Relaxed structures from a DFT study of O on As's site near the interface of Al2O3 on As-terminated In0.5Ga0.5As(001)

They can include metastable forms and reference structures, such as a clean host or a free molecule. Learned potentials proposed many of the starting structures, and made any amorphous part.

A periodic cell (Al58As55Ga24H4In24O82, charge +1), relaxed in r2SCAN:
247
Lattice="11.849 0 0 0 11.7451 0 -0.5169 -0.4714 31.2563" pbc="T T T"
As 0.918 0.748 0.233
As 4.128 4.731 0.237
As 7.939 2.076 0.254
As 8.102 7.75 0.27
As 10.64 4.854 0.42
H 5.238 5.753 0.433
As 0.66 6.52 0.518
As 3.451 9.361 0.645
As 9.583 9.711 0.666
In 11.796 2.771 1.574
In 5.775 8.736 1.568
Ga 2.639 11.481 1.611
In 5.71 2.949 1.703
Ga 8.508 0.018 1.773
Ga 2.605 5.739 1.935
Ga 8.989 5.953 1.874
In 11.678 8.625 1.91
As 4.091 1.311 3.036
As 10.073 1.41 3.133
As 7.376 4.428 3.133
As 4.162 7.227 3.216
As 7.23 10.185 3.234
As 1.388 4.135 3.328
As 1.383 10.158 3.323
As 10.114 7.298 3.535
Ga 8.677 2.85 4.603
Ga 2.834 2.744 4.685
In 5.691 5.73 4.697
Ga 2.789 8.682 4.714
In 11.577 11.642 4.686
In 5.629 11.663 4.672
In 11.676 5.655 4.812
Ga 8.631 8.765 4.784
As 1.414 1.319 6.149
As 7.306 1.369 6.096
As 4.153 4.216 6.177
As 9.98 4.246 6.226
As 1.426 7.21 6.179
As 7.254 7.238 6.176
As 4.102 10.188 6.228
As 10.021 10.199 6.213
Ga 8.652 -0.079 7.61
In 5.746 2.771 7.649
In 11.673 2.787 7.623
Ga 2.761 5.717 7.587
In 11.645 8.686 7.624
Ga 2.747 -0.07 7.702
Ga 8.595 5.773 7.652
In 5.699 8.687 7.684
As 10.039 1.349 9.076
As 1.395 4.315 9.084
As 4.086 7.144 9.101
As 9.995 7.232 9.081
As 1.392 10.158 9.113
As 7.298 10.203 9.097
As 4.114 1.457 9.222
As 7.224 4.29 9.182
Ga 8.719 2.849 10.516
In 11.574 5.731 10.511
Ga 2.737 8.632 10.525
Ga 8.622 8.69 10.545
In 5.704 -0.111 10.592
In 11.663 -0.079 10.551
Ga 2.832 3.1 10.694
In 5.452 5.596 10.698
O 3.784 4.435 11.814
As 1.373 7.133 11.949
As 7.409 1.359 11.98
As 1.435 1.468 11.982
As 10.087 4.197 12.04
As 7.213 7.133 11.997
As 4.182 10.03 11.972
As 10.083 10.139 12.017
Ga 2.792 -0.159 13.231
Ga 2.791 5.5 13.16
Ga 8.665 5.693 13.366
Ga 8.801 -0.058 13.487
In -0.174 8.617 13.471
In -0.182 2.756 13.611
In 5.767 8.636 13.59
In 6.074 2.619 13.797
As 4.107 1.262 14.743
As 4.032 6.982 14.747
As 1.429 10.24 14.74
As 9.97 7.123 14.831
As 7.423 10.266 14.882
As 1.464 4.234 15.003
As 7.394 4.445 15.104
As 10.131 1.312 15.163
Ga 2.86 8.769 16.091
Ga 8.79 8.752 16.292
In 5.613 -0.21 16.353
Ga 2.77 2.549 16.386
In -0.271 5.757 16.389
Ga 8.747 2.908 16.538
In 5.485 5.713 16.538
In -0.064 11.466 16.59
As 0.788 7.94 17.413
As 6.576 7.946 17.465
H 8.398 0.293 17.745
As 2.137 0.569 17.725
As 4.564 3.528 17.705
As 4.618 9.527 17.729
As 7.304 1.345 17.787
As 10.671 9.416 17.891
As 10.029 4.522 18.214
H 1.156 7.639 18.852
Al 3.03 3.953 19.415
O 9.647 -0.245 19.715
O 1.426 4.669 19.737
O 6.888 5.907 19.797
O 0.012 1.966 19.928
Al -0.141 3.752 19.852
Al 6.92 7.859 19.876
Al 1.585 1.054 20.026
Al 8.642 5.721 19.955
O 6.948 9.643 20.138
Al 7.47 1.752 20.226
O 4.583 0.336 20.301
O 8.782 7.499 20.373
Al 10.423 1.058 20.483
O 9.147 2.341 20.507
O 2.774 2.464 20.52
O 3.837 5.167 20.536
Al 8.371 10.669 20.487
O 6.079 2.785 20.71
Al 5.696 10.848 20.701
Al 4.486 1.941 20.775
Al 5.485 5.761 20.854
O 7.19 0.168 20.996
Al 2.148 5.845 21.025
O 5.466 7.533 21.061
O 1.159 -0.115 21.243
O 2.654 7.523 21.398
O 11.162 3.872 21.576
O 8.751 4.969 21.584
O 0.401 6.399 21.581
Al 9.865 8.244 21.642
O -0.287 8.901 21.824
O 9.145 9.869 21.859
Al 9.347 3.334 22.003
Al 4.159 8.324 22.01
O 4.77 10.04 22.036
O 10.52 0.756 22.263
Al 0.672 10.415 22.347
O 6.244 5.14 22.383
Al 1.099 7.864 22.373
O 4.381 2.668 22.492
Al 6.167 3.341 22.455
O 1.998 4.78 22.495
O 7.795 2.566 22.625
Al 0.192 5.005 22.619
Al 2.728 3.251 22.857
Al 7.928 5.906 22.909
O 9.3 7.166 22.971
O 1.956 9.41 23.017
Al 9.745 10.847 23.206
Al 11.419 1.855 23.338
O 1.252 2.436 23.338
Al 4.804 10.982 23.601
O 5.899 0.761 23.725
O 10.107 3.014 23.665
O 4.119 7.723 23.713
O 11.425 10.735 23.799
O 8.489 0.031 24.002
Al 7.487 1.486 23.998
O 3.548 0.52 24.135
O 1.246 7.31 24.075
O 7.101 7.077 24.207
O 6.11 3.163 24.3
O -0.393 5.178 24.31
O 8.313 4.86 24.376
O 6.152 10.03 24.387
Al 4.652 1.939 24.453
O 9.072 9.446 24.512
Al 8.823 7.723 24.608
Al 2.593 8.575 24.558
O 3.242 3.312 24.652
Al 5.411 7.194 24.784
Al 9.964 4.307 24.897
O 3.78 9.969 24.856
O -0.047 1.394 25.02
Al 7.74 10.46 24.972
Al 6.688 4.623 25.115
Al 1.506 2.376 25.248
O 5.132 5.49 25.275
Al 0.824 6.102 25.313
Al -0.135 -0.302 25.393
Al 3.028 -0.302 25.685
O 7.903 1.666 25.797
Al 3.624 4.63 25.838
O 2.477 5.895 25.94
O 9.581 6.967 25.946
O 1.359 10.736 25.931
Al 5.34 9.851 26.005
O 2.464 1.296 26.299
O 4.954 1.965 26.27
O 0.97 3.672 26.265
O 5.346 8.092 26.32
O 2.244 8.433 26.317
O 9.863 3.457 26.441
O 10.312 0.019 26.478
Al 9.539 1.66 26.59
O 7.134 10.258 26.607
Al 6.569 2.317 26.776
O 6.823 4.082 26.761
O 0.303 6.708 26.899
O 4.426 11.108 26.889
Al 10.591 7.54 27.243
O 11.151 9.241 27.264
Al 1.144 9.547 27.341
O 3.526 3.854 27.468
Al 2.148 6.976 27.478
Al 3.506 2.034 27.553
Al 1.098 3.651 28.001
Al 10.632 10.814 27.994
Al 5.214 7.612 28.054
O 3.84 6.518 28.248
Al 9.694 3.701 28.296
Al 7.704 10.011 28.274
O 9.387 1.923 28.362
O 6.91 2.015 28.442
Al 6.758 4.836 28.36
O 6.594 6.572 28.434
O 8.414 8.454 28.378
O 0.473 11.124 28.376
O 1.861 2.129 28.633
O 11.349 4.095 28.704
O 1.682 5.289 28.715
O 1.779 8.439 28.661
O 9.062 11.106 28.738
Al 4.758 11.211 28.658
O 8.468 4.902 28.767
O 10.347 6.748 28.836
O 4.707 9.15 28.791
O 4.463 1.332 28.911
Al 3.62 4.889 28.995
O 6.555 11.164 29.023
Al 8.445 6.85 29.104
Al 8.013 0.799 29.218
O 5.428 4.09 29.238
O 2.98 11.034 29.192
Al 1.555 0.454 29.357
Al -0.09 5.724 29.371
Al 3.06 9.27 29.59
Al 5.678 2.346 29.714
H 9.492 9.452 30.496

A periodic cell (Al58As55Ga24H4In24O82, net moment 1 μB), relaxed in r2SCAN:
247
Lattice="11.849 0 0 0 11.7451 0 -0.5169 -0.4714 31.2563" pbc="T T T"
As 0.959 0.725 0.234
As 7.954 2.058 0.24
As 4.149 4.681 0.209
As 8.137 7.721 0.266
As 10.668 4.815 0.408
H 5.257 5.704 0.405
As 0.687 6.486 0.505
As 3.491 9.338 0.633
As 9.622 9.682 0.651
In -0.021 2.74 1.574
In 5.811 8.698 1.562
Ga 2.675 11.449 1.615
In 5.748 2.913 1.707
Ga 8.54 -0.012 1.756
Ga 2.643 5.69 1.912
Ga 9.027 5.916 1.87
In 11.71 8.589 1.908
As 4.136 1.269 3.041
As 10.114 1.363 3.117
As 7.422 4.39 3.135
As 4.207 7.167 3.191
As 7.277 10.144 3.219
As 1.441 4.093 3.315
As 1.424 10.113 3.321
As 10.155 7.256 3.534
Ga 8.74 2.805 4.601
Ga 2.879 2.701 4.692
In 5.738 5.692 4.702
Ga 2.835 8.613 4.693
In 5.679 11.61 4.673
In 11.616 11.603 4.686
In 11.743 5.618 4.801
Ga 8.671 8.726 4.787
As 1.459 1.268 6.147
As 7.37 1.317 6.076
As 4.198 4.179 6.182
As 10.082 4.187 6.21
As 1.477 7.166 6.189
As 7.31 7.192 6.181
As 4.164 10.085 6.194
As 10.072 10.151 6.215
In 5.813 2.722 7.628
Ga 2.811 5.678 7.618
Ga 8.706 5.724 7.615
In 11.689 8.636 7.647
Ga 2.79 11.55 7.641
Ga 8.71 11.626 7.616
In -0.079 2.759 7.673
In 5.737 8.608 7.718
As 4.202 1.262 9.084
As 10.105 1.306 9.082
As 7.357 4.244 9.089
As 10.072 7.162 9.106
As 1.44 10.1 9.127
As 7.363 10.136 9.089
As 1.529 4.249 9.16
As 4.133 7.077 9.165
Ga 8.753 2.793 10.512
In -0.126 -0.114 10.577
Ga 3.082 2.879 10.599
In 5.602 5.46 10.629
In 11.664 5.671 10.572
Ga 2.782 8.597 10.589
Ga 8.679 8.645 10.562
In 5.789 11.57 10.595
O 4.465 3.827 11.544
As 7.346 1.425 11.992
As 1.49 1.475 11.971
As 7.209 7.128 11.987
As 1.369 7.158 12.043
As 4.179 10.061 12.008
As 10.073 10.167 12.035
As 10.072 4.204 12.054
Ga 2.773 -0.135 13.304
In 5.589 2.953 13.251
Ga 8.626 5.709 13.4
Ga 8.744 0.002 13.463
In -0.21 8.658 13.527
In -0.143 2.804 13.59
Ga 2.635 5.706 13.605
In 5.733 8.622 13.594
As 4.097 1.353 14.716
As 1.401 10.279 14.816
As 7.184 4.414 14.936
As 9.926 7.151 14.873
As 7.397 10.281 14.853
As 3.972 7.18 14.992
As 10.111 1.36 15.107
As 1.332 4.271 15.201
In 5.626 -0.12 16.288
Ga 8.755 8.811 16.312
Ga 2.826 8.939 16.321
Ga 2.762 2.565 16.414
Ga 8.617 2.944 16.362
In 11.463 5.82 16.521
In -0.117 -0.195 16.611
In 5.506 5.754 16.572
As 0.723 8.015 17.509
As 6.568 8.017 17.514
H 8.414 0.358 17.693
As 7.305 1.395 17.735
As 2.111 0.613 17.769
As 4.553 3.539 17.753
As 10.609 9.505 17.924
As 4.692 9.704 17.859
As 9.934 4.516 18.244
H 1.032 7.729 18.966
Al 2.991 3.98 19.431
O 9.581 -0.212 19.732
O 1.387 4.69 19.74
Al -0.19 3.773 19.845
O 6.862 5.92 19.818
Al 6.907 7.865 19.908
O -0.014 1.984 19.95
Al 8.618 5.728 19.97
Al 1.567 1.085 20.073
Al 7.453 1.771 20.169
O 6.93 9.631 20.196
O 4.485 0.385 20.316
O 8.76 7.503 20.399
Al 10.39 1.075 20.488
O 9.119 2.357 20.513
Al 8.313 10.694 20.512
O 3.804 5.187 20.554
Al 5.595 10.84 20.581
O 2.729 2.53 20.651
O 6.09 2.823 20.697
Al 4.488 1.998 20.755
O 7.098 0.194 20.915
Al 5.46 5.769 20.872
Al 2.113 5.865 21.033
O 5.437 7.536 21.079
O 1.137 -0.098 21.268
O 2.619 7.542 21.401
O 11.132 3.887 21.578
O 8.727 4.979 21.602
O 0.371 6.415 21.594
Al 9.837 8.267 21.652
O -0.313 8.918 21.838
O 9.123 9.896 21.87
Al 9.326 3.344 22.008
Al 4.13 8.341 22.003
O 4.72 10.057 21.997
O 10.494 0.762 22.268
O 6.228 5.153 22.401
Al 1.069 7.874 22.387
Al 0.652 10.426 22.36
O 4.407 2.682 22.491
Al 6.174 3.352 22.453
O 1.971 4.783 22.492
O 7.788 2.571 22.64
Al 0.17 5.01 22.619
Al 2.701 3.218 22.726
Al 7.917 5.923 22.918
O 9.289 7.182 22.983
O 1.927 9.417 23.03
Al 9.735 10.872 23.209
Al 11.405 1.861 23.333
O 1.235 2.433 23.3
Al 4.792 10.994 23.561
O 5.886 0.762 23.735
O 10.094 3.019 23.668
O 4.098 7.732 23.708
O 11.412 10.755 23.81
O 8.469 0.04 24.001
Al 7.467 1.497 24.007
O 3.529 0.529 24.105
O 1.23 7.311 24.086
O 7.091 7.087 24.216
O 6.111 3.165 24.305
O 11.438 5.184 24.311
Al 4.631 1.955 24.423
O 8.306 4.874 24.382
O 6.133 10.024 24.356
O 9.062 9.457 24.52
O 3.218 3.311 24.606
Al 8.814 7.734 24.618
Al 2.58 8.58 24.556
Al 5.394 7.196 24.771
O 3.767 9.981 24.838
Al 9.952 4.31 24.896
Al 7.715 10.461 24.949
O -0.042 1.418 25.015
Al 6.677 4.632 25.107
Al 1.524 2.404 25.201
O 5.119 5.491 25.261
Al 0.822 6.083 25.314
Al -0.131 -0.274 25.394
Al 3.02 -0.286 25.66
O 7.895 1.671 25.803
Al 3.606 4.623 25.8
O 2.484 5.911 25.932
O 1.355 10.749 25.93
O 9.574 6.977 25.954
Al 5.319 9.857 25.977
O 0.981 3.702 26.231
O 2.456 1.313 26.273
O 4.94 1.976 26.252
O 5.329 8.098 26.305
O 2.241 8.446 26.317
O 9.858 3.463 26.441
O 10.316 0.036 26.476
Al 9.53 1.669 26.59
O 7.113 10.257 26.586
Al 6.554 2.329 26.765
O 6.818 4.093 26.753
O 0.306 6.707 26.9
O 4.415 11.118 26.869
Al 10.597 7.545 27.24
O 11.152 9.246 27.263
Al 1.145 9.56 27.339
O 3.515 3.858 27.443
Al 3.502 2.038 27.528
Al 2.153 6.987 27.468
Al 1.106 3.659 27.971
Al 5.213 7.619 28.039
Al 10.628 10.82 27.985
O 3.84 6.527 28.244
Al 9.695 3.706 28.295
Al 6.76 4.846 28.348
Al 7.693 10.016 28.251
O 9.381 1.93 28.362
O 6.9 2.023 28.431
O 6.595 6.581 28.421
O 8.408 8.462 28.373
O 0.468 11.131 28.372
O 1.853 2.131 28.61
Al 4.753 11.217 28.635
O 11.356 4.102 28.678
O 1.69 5.288 28.702
O 1.779 8.445 28.658
O 9.052 11.11 28.718
O 8.469 4.91 28.76
O 10.351 6.754 28.834
O 4.71 9.158 28.772
O 4.455 1.338 28.893
Al 3.62 4.89 28.972
O 6.549 11.172 29.002
Al 8.448 6.856 29.096
Al 8.003 0.802 29.202
O 5.426 4.097 29.214
O 2.979 11.034 29.178
Al 1.559 0.457 29.346
Al -0.079 5.726 29.354
Al 3.068 9.271 29.581
Al 5.667 2.353 29.704
H 9.536 9.412 30.479

A periodic cell (Al58As55Ga24H4In24O82, charge -1), relaxed in r2SCAN:
247
Lattice="11.849 0 0 0 11.7451 0 -0.5169 -0.4714 31.2563" pbc="T T T"
As 0.957 0.737 0.238
As 7.946 2.067 0.24
As 4.147 4.699 0.214
As 8.131 7.729 0.273
As 10.659 4.816 0.412
H 5.266 5.71 0.413
As 0.677 6.491 0.519
As 3.48 9.343 0.635
As 9.613 9.689 0.668
In 11.816 2.745 1.598
In 5.791 8.705 1.596
Ga 2.664 11.454 1.633
In 5.724 2.909 1.724
Ga 8.532 -0.007 1.779
Ga 2.639 5.709 1.931
Ga 9.018 5.918 1.881
In 11.697 8.591 1.937
As 4.122 1.261 3.069
As 10.093 1.374 3.142
As 7.389 4.402 3.136
As 4.186 7.191 3.23
As 7.26 10.158 3.242
As 1.44 4.102 3.327
As 1.413 10.121 3.341
As 10.143 7.252 3.554
Ga 8.688 2.815 4.617
Ga 2.868 2.711 4.723
In 5.71 5.694 4.734
In 5.658 11.604 4.73
In 11.604 11.608 4.714
In 11.749 5.624 4.834
Ga 2.823 8.651 4.759
Ga 8.652 8.724 4.809
As 7.313 1.351 6.123
As 1.454 1.271 6.17
As 4.179 4.182 6.22
As 10.028 4.208 6.187
As 1.492 7.165 6.23
As 7.271 7.209 6.2
As 10.048 10.158 6.227
As 4.15 10.112 6.293
In 11.678 2.741 7.62
Ga 8.651 5.724 7.634
Ga 8.657 11.623 7.624
In 5.768 2.754 7.736
Ga 2.833 5.692 7.704
In 11.687 8.647 7.654
Ga 2.802 -0.104 7.758
In 5.692 8.553 7.816
As 10.083 1.274 9.07
As 1.34 4.294 9.082
As 10.001 7.222 9.076
As 1.464 10.078 9.137
As 7.294 10.18 9.111
As 7.339 4.28 9.154
As 4.087 1.455 9.289
As 4.226 6.934 9.327
Ga 8.74 2.768 10.507
In 11.548 5.724 10.543
In 11.672 11.557 10.549
In 5.741 -0.098 10.638
Ga 2.814 8.542 10.586
Ga 8.651 8.703 10.572
Ga 2.604 3.041 10.785
In 5.664 5.268 11.03
As 1.326 1.359 12.024
As 7.382 1.41 12.038
O 3.298 4.263 12.03
As 1.315 7.154 11.994
As 7.285 7.179 11.976
As 4.182 10.047 12.01
As 10.071 10.145 12.04
As 10.054 4.192 12.059
In 5.756 3.219 13.146
Ga 2.828 -0.103 13.308
Ga 2.551 5.447 13.273
Ga 8.658 5.737 13.416
Ga 8.754 -0.035 13.469
In -0.184 8.665 13.509
In 11.622 2.751 13.627
In 5.754 8.583 13.574
As 4.223 1.457 14.594
As 3.979 6.951 14.769
As 1.463 10.251 14.787
As 9.986 7.149 14.876
As 7.417 10.241 14.856
As 7.324 4.395 15.025
As 1.359 4.208 15.13
As 10.104 1.287 15.168
Ga 2.884 8.76 16.132
In 5.601 -0.135 16.201
Ga 2.822 2.518 16.338
Ga 8.787 8.777 16.312
Ga 8.664 2.897 16.431
In 5.535 5.714 16.506
In 11.526 5.775 16.474
In -0.049 11.484 16.606
As 0.79 7.953 17.463
As 6.56 7.983 17.468
H 8.37 0.289 17.709
As 7.28 1.344 17.741
As 4.65 9.632 17.715
As 2.165 0.595 17.75
As 4.554 3.522 17.751
As 10.678 9.441 17.922
As 9.975 4.514 18.241
H 1.149 7.67 18.91
Al 3 3.985 19.412
O 9.617 -0.224 19.718
O 1.401 4.692 19.743
Al -0.174 3.774 19.841
O 6.88 5.924 19.806
O 0.004 1.983 19.939
Al 6.906 7.872 19.865
Al 1.583 1.079 20.043
Al 8.638 5.734 19.951
Al 7.473 1.761 20.154
O 6.931 9.65 20.153
O 4.541 0.392 20.304
O 8.766 7.514 20.383
Al 10.411 1.072 20.474
O 9.137 2.349 20.51
O 3.82 5.19 20.544
Al 8.34 10.688 20.485
Al 5.648 10.869 20.629
Al 4.513 2.021 20.698
O 2.737 2.53 20.651
O 6.126 2.828 20.686
Al 5.477 5.775 20.854
O 7.151 0.193 20.952
Al 2.13 5.868 21.026
O 5.451 7.544 21.062
O 1.152 -0.097 21.252
O 2.635 7.546 21.4
O 11.152 3.878 21.58
O 8.747 4.983 21.588
O 0.387 6.415 21.593
Al 9.849 8.268 21.633
O -0.301 8.921 21.831
O 9.131 9.894 21.858
Al 9.34 3.346 21.998
Al 4.148 8.345 21.994
O 4.745 10.065 22.003
O 10.51 0.758 22.258
Al 0.662 10.431 22.347
Al 6.188 3.354 22.44
O 6.243 5.159 22.387
Al 1.083 7.879 22.379
O 4.428 2.684 22.466
O 1.991 4.782 22.484
O 7.805 2.583 22.644
Al 0.191 5.007 22.613
Al 2.716 3.206 22.683
Al 7.93 5.924 22.901
O 9.298 7.186 22.97
O 1.94 9.425 23.023
Al 9.745 10.879 23.192
Al 11.421 1.866 23.317
O 1.251 2.435 23.285
Al 4.803 11.002 23.568
O 5.899 0.767 23.736
O 10.108 3.018 23.663
O 4.114 7.742 23.702
O 11.42 10.754 23.802
O 8.485 0.046 23.999
Al 7.48 1.502 24.002
O 3.541 0.535 24.103
O 1.244 7.32 24.078
O 7.101 7.09 24.208
O 6.119 3.174 24.296
O -0.397 5.188 24.303
Al 4.641 1.967 24.413
O 8.32 4.881 24.374
O 6.146 10.031 24.359
Al 2.592 8.588 24.549
O 9.071 9.459 24.51
O 3.232 3.312 24.594
Al 8.825 7.737 24.607
Al 5.406 7.202 24.767
O 3.778 9.988 24.837
Al 9.965 4.311 24.887
Al 7.731 10.466 24.947
O -0.023 1.419 24.999
Al 6.689 4.639 25.098
Al 1.542 2.409 25.186
O 5.128 5.497 25.254
Al 0.832 6.094 25.304
Al -0.121 -0.269 25.383
Al 3.03 -0.279 25.659
O 7.903 1.677 25.8
Al 3.613 4.625 25.791
O 2.492 5.914 25.925
O 9.583 6.988 25.948
O 1.364 10.754 25.925
Al 5.333 9.863 25.979
O 4.949 1.985 26.246
O 0.992 3.701 26.223
O 2.466 1.319 26.27
O 5.339 8.103 26.303
O 2.252 8.452 26.311
O 9.867 3.469 26.436
O 10.329 0.046 26.472
Al 9.536 1.676 26.588
O 7.128 10.261 26.585
O 6.827 4.101 26.746
Al 6.561 2.336 26.762
O 0.315 6.719 26.885
O 4.426 11.124 26.868
Al 10.606 7.55 27.237
O 11.16 9.253 27.261
Al 1.154 9.566 27.335
O 3.52 3.867 27.439
Al 3.509 2.047 27.525
Al 2.157 6.992 27.464
Al 1.113 3.666 27.964
Al 5.218 7.625 28.038
Al 10.638 10.829 27.983
O 3.845 6.533 28.239
Al 9.701 3.713 28.294
Al 6.765 4.853 28.344
Al 7.704 10.021 28.253
O 9.388 1.938 28.358
O 6.907 2.029 28.427
O 6.6 6.588 28.419
O 8.418 8.467 28.376
O 0.478 11.139 28.369
O 1.86 2.139 28.607
Al 4.76 11.225 28.636
O 11.363 4.105 28.675
O 1.691 5.298 28.697
O 1.787 8.453 28.652
O 9.062 11.119 28.714
O 8.475 4.918 28.755
O 10.362 6.756 28.831
O 4.713 9.164 28.771
O 4.463 1.346 28.888
Al 3.625 4.897 28.974
O 6.556 11.175 28.999
Al 8.455 6.864 29.105
Al 8.008 0.81 29.207
O 5.431 4.104 29.21
O 2.986 11.043 29.178
Al 1.564 0.467 29.352
Al -0.077 5.724 29.371
Al 3.072 9.279 29.585
Al 5.675 2.361 29.707
H 9.533 9.429 30.499

A periodic cell (Al58As55Ga24H4In24O82, charge -1), relaxed in r2SCAN:
247
Lattice="11.849 0 0 0 11.7451 0 -0.5169 -0.4714 31.2563" pbc="T T T"
As 0.961 0.719 0.223
As 7.947 2.054 0.237
As 4.144 4.659 0.191
As 8.134 7.71 0.254
As 10.658 4.79 0.397
H 5.252 5.68 0.399
As 0.678 6.463 0.501
As 3.488 9.324 0.626
As 9.619 9.669 0.643
In 11.818 2.72 1.577
In 5.805 8.68 1.565
Ga 2.666 11.432 1.613
In 5.738 2.896 1.712
Ga 8.537 11.716 1.753
Ga 2.64 5.66 1.903
Ga 9.018 5.897 1.858
In 11.701 8.567 1.907
As 4.124 1.249 3.038
As 10.107 1.341 3.114
As 7.41 4.379 3.131
As 4.204 7.136 3.181
As 7.275 10.125 3.214
As 1.439 4.068 3.31
As 1.413 10.095 3.312
As 10.143 7.233 3.526
Ga 8.724 2.784 4.595
Ga 2.864 2.672 4.705
In 5.739 5.681 4.721
Ga 2.828 8.585 4.676
In 5.675 11.594 4.67
In 11.603 11.575 4.694
In 11.74 5.596 4.792
Ga 8.667 8.704 4.795
As 7.369 1.291 6.072
As 1.441 1.234 6.158
As 4.192 4.156 6.179
As 10.071 4.168 6.184
As 1.46 7.156 6.172
As 7.313 7.183 6.203
As 4.159 10.049 6.163
As 10.061 10.127 6.227
In 5.806 2.691 7.631
Ga 2.794 5.666 7.598
Ga 8.725 5.699 7.626
Ga 2.78 11.481 7.629
Ga 8.698 11.599 7.643
In 11.714 2.721 7.668
In 5.74 8.625 7.734
In 11.678 8.611 7.67
As 4.206 1.172 9.033
As 10.073 1.28 9.116
As 1.469 4.24 9.098
As 7.394 4.195 9.062
As 4.119 7.079 9.127
As 10.081 7.134 9.14
As 7.343 10.149 9.139
As 1.439 10.053 9.153
Ga 3.036 2.826 10.423
In 5.621 5.447 10.511
In -0.133 -0.142 10.592
Ga 8.691 2.727 10.593
In -0.15 5.666 10.634
Ga 2.782 8.537 10.638
Ga 8.675 8.632 10.589
In 5.822 -0.104 10.689
O 4.452 3.778 11.217
As 1.5 1.473 11.939
As 7.183 7.091 11.982
As 4.184 10.052 12.011
As 10.063 4.187 12.064
As 1.52 6.999 12.146
As 10.082 10.137 12.063
As 7.174 1.604 12.159
Ga 2.78 -0.131 13.307
In 5.016 3.467 13.349
Ga 8.678 0.057 13.418
Ga 8.6 5.679 13.421
In -0.138 8.582 13.513
In -0.115 2.81 13.592
In 5.71 8.589 13.609
Ga 2.946 5.463 13.714
As 4.108 1.353 14.715
As 1.403 10.272 14.816
As 7.412 10.259 14.823
As 9.936 7.135 14.859
As 7.161 4.388 14.957
As 10.116 1.351 15.083
As 3.969 7.195 15.083
As 1.358 4.229 15.256
In 5.66 -0.123 16.25
Ga 8.622 2.94 16.326
Ga 8.778 8.808 16.296
Ga 2.748 2.476 16.447
Ga 2.829 8.965 16.362
In 11.477 5.807 16.508
In -0.129 -0.206 16.599
In 5.569 5.771 16.613
As 0.723 8.013 17.519
As 6.595 8.051 17.538
H 8.436 0.352 17.691
As 7.331 1.391 17.716
As 2.1 0.544 17.814
As 4.548 3.507 17.785
As 10.608 9.496 17.925
As 4.718 9.746 17.884
As 9.945 4.527 18.254
H 1.017 7.714 18.977
Al 2.984 3.997 19.429
O 9.585 -0.207 19.747
O 1.386 4.708 19.748
Al -0.191 3.786 19.848
O 6.875 5.93 19.828
Al 6.92 7.876 19.919
O -0.009 1.994 19.962
Al 8.633 5.736 19.97
Al 1.57 1.088 20.093
Al 7.466 1.778 20.139
O 6.934 9.635 20.227
O 4.478 0.418 20.329
O 8.768 7.511 20.413
Al 10.395 1.083 20.49
O 9.126 2.363 20.518
Al 8.308 10.706 20.521
Al 5.577 10.851 20.541
O 3.807 5.201 20.557
Al 4.506 2.05 20.691
O 2.714 2.553 20.68
O 6.127 2.849 20.686
O 7.091 0.21 20.893
Al 5.468 5.775 20.872
Al 2.116 5.878 21.037
O 5.442 7.539 21.086
O 1.133 -0.076 21.304
O 2.62 7.556 21.403
O 11.14 3.888 21.589
O 8.739 4.987 21.606
O 0.373 6.423 21.603
Al 9.84 8.281 21.658
O -0.31 8.928 21.844
O 9.126 9.909 21.88
Al 9.331 3.35 22.011
Al 4.136 8.352 21.996
O 4.712 10.07 21.981
O 10.493 0.77 22.275
Al 6.187 3.357 22.444
O 6.239 5.162 22.406
Al 1.072 7.883 22.39
Al 0.651 10.432 22.373
O 4.427 2.702 22.467
O 1.981 4.794 22.494
Al 0.181 5.015 22.622
O 7.8 2.583 22.653
Al 2.708 3.213 22.671
Al 7.926 5.931 22.915
O 9.296 7.192 22.99
O 1.927 9.425 23.037
Al 9.742 10.898 23.204
Al 11.416 1.876 23.324
O 1.243 2.45 23.288
Al 4.794 11.008 23.541
O 5.89 0.771 23.737
O 10.102 3.025 23.674
O 4.102 7.743 23.704
O 11.41 10.76 23.819
O 8.47 0.049 24.005
Al 7.469 1.507 24.01
O 3.531 0.542 24.094
O 1.236 7.319 24.088
O 7.096 7.093 24.219
O 6.115 3.173 24.304
O 11.444 5.193 24.313
O 6.133 10.03 24.343
Al 4.633 1.971 24.407
O 8.314 4.885 24.384
O 9.064 9.462 24.53
O 3.227 3.316 24.594
Al 8.818 7.742 24.623
Al 2.586 8.589 24.553
Al 5.397 7.205 24.764
O 3.77 9.994 24.829
Al 9.958 4.318 24.896
Al 7.714 10.464 24.939
O -0.023 1.428 25.003
Al 6.681 4.644 25.097
Al 1.542 2.418 25.181
O 5.121 5.501 25.255
Al 0.829 6.089 25.312
Al -0.122 -0.258 25.393
Al 3.025 -0.273 25.649
O 7.899 1.681 25.806
Al 3.609 4.627 25.786
O 2.492 5.919 25.929
O 1.362 10.758 25.926
O 9.578 6.984 25.959
Al 5.318 9.868 25.964
O 4.943 1.984 26.245
O 0.993 3.712 26.219
O 2.46 1.323 26.265
O 5.329 8.109 26.298
O 2.251 8.456 26.315
O 9.864 3.472 26.444
O 10.328 0.056 26.477
Al 9.531 1.681 26.592
O 7.11 10.266 26.577
O 6.821 4.104 26.745
Al 6.555 2.341 26.759
O 0.313 6.717 26.897
O 4.416 11.127 26.863
Al 10.605 7.555 27.238
O 11.158 9.256 27.261
Al 1.152 9.57 27.334
O 3.518 3.867 27.435
Al 3.509 2.046 27.518
Al 2.16 6.995 27.465
Al 1.116 3.668 27.96
Al 5.218 7.63 28.03
Al 10.634 10.831 27.982
O 3.847 6.536 28.241
Al 7.696 10.025 28.24
Al 9.702 3.715 28.3
Al 6.766 4.857 28.338
O 9.384 1.94 28.364
O 6.902 2.035 28.426
O 6.601 6.592 28.407
O 8.412 8.473 28.368
O 0.476 11.14 28.365
O 1.858 2.139 28.603
Al 4.757 11.226 28.628
O 11.365 4.111 28.669
O 1.696 5.3 28.692
O 1.784 8.454 28.654
O 9.055 11.12 28.708
O 8.474 4.922 28.752
O 10.359 6.764 28.832
O 4.715 9.167 28.768
O 4.459 1.347 28.885
Al 3.629 4.896 28.964
O 6.552 11.181 28.993
Al 8.452 6.866 29.089
Al 8.002 0.811 29.199
O 5.432 4.11 29.205
O 2.986 11.041 29.177
Al 1.565 0.466 29.342
Al -0.07 5.734 29.347
Al 3.074 9.278 29.58
Al 5.668 2.364 29.702
H 9.538 9.4 30.472
